DFT results

At the r²SCAN level, Rb2NiTe2 in No. 71 shows a formation enthalpy of -0.79 eV/atom.
According to HSE06, CuNbS2 in P63mc has a formation enthalpy of -1.00 eV/atom.
At the r²SCAN level, SrZn2O3 in Immm shows a formation enthalpy of -2.06 eV/atom.
According to r²SCAN+rVV10, Co2TaTe2 in Pnma has a formation enthalpy of -0.25 eV/atom.